With AM05+U, we obtain for Au substituting for Zn in Ag2ZnSiO4 [Pc] (1 in 4) a M<sub>tot</sub> per cell of 0.930 μ_B and a maximum atom-resolved spin moment of 0.259 μ_B.

Calculations on a neutral vacant nickel site (site 2 of 2) in rhombohedral Ni<sub>2</sub>SrTeO<sub>6</sub> [R3, no. 146] (40-atom cell) with r2SCAN+rVV10 yield a M<sub>tot</sub> per cell of 0.000 μ_B and a maximum atom-resolved spin moment of 1.629 μ_B.

Calculations on Na substituting for Ca in a sheet of CaFAt (1 in 8) with r2SCAN+rVV10 (remark: doubtful: the moment doesn't fit the electron count, so bands are partly filled on this k-mesh) yield a M<sub>tot</sub> per cell of 0.654 μ_B and a maximum atom-resolved spin moment of 0.113 μ_B.

With PBEsol+SOC, we obtain for an iron atom occupying an iridium lattice site (site 1 of 2) in trigonal Ir<sub>2</sub>SrP<sub>2</sub> [P3<sub>2</sub>, no. 145] (1 in 18) a M<sub>tot</sub> per cell of 0.916 μ_B, a maximum atom-resolved spin moment of 0.820 μ_B and a max. abs. orbital moment on a single atom of 0.026 μ_B.